Compound	System	Theory	Remark	Decimal log of the ratio of uptake rates on oxidized Co and on SiO$_{2}$ at 150 °C
wurtzite CoO(0001) with 5.7 bridging OH per nm² (a model of cobalt's native oxide) versus amorphous SiO$_{2}$ with 4.1 OH per nm²	initial uptake of (1-ethyl-1,4-cyclohexadiene)(ethylbenzene)ruthenium with no inhibitor, precursor partial pressure 10 Pa	transition-state theory on optB88-vdW//r2SCAN+rVV10 (no better than guessing on published processes)	r2SCAN+rVV10 missed its lab check on sticking probabilities; first steps on ideal surfaces, not a film's selectivity; one patch of a glass that a learned potential made; the reference surface relaxed to a lower form; the slab has a lower form; this approach missed its lab check on selectivity; this method nearly closes the oxide's gap; uptake on SiO2 is rough; uptake on oxidised Co may be too low	-3.9